First-principles data

Task: estimate the RPBE//r²SCAN+rVV10 result for the etch step *CuI + *I → CuI2(g) (the Cu is an adatom, and takes I from the terrace) on Cu(100) with 1.0 I per nm² on its terrace (1.01 nm² cell) (remark: not checked against measurements; the open-shell product is less sure).
Answer: reaction energy (to the separated products) 2.39 eV and desorption energy of the gaseous product 2.30 eV

Q: What does r²SCAN on r²SCAN+rVV10 geometries give for a C atom (in CH3; bonded to 3 H, and to Si of the surface) of reacted SiMe3(OMe) (split into C3H9OSi (on Si) and CH3 (on Si)) on adsorbate-free Si(100) with buckled Si-Si dimers in a p(2×2) arrangement (adsorbed at a surface density of 0.85 × 10¹⁴ per cm²) (remark: other products may be lower)?
A: The Bader charge of C (ground state) is -0.67 e, the Bader charge of C (with the core hole, counting its charge) is -1.43 e and the adsorbate's gain of Bader electrons with the core hole (which overstates the charge transfer) is 0.27.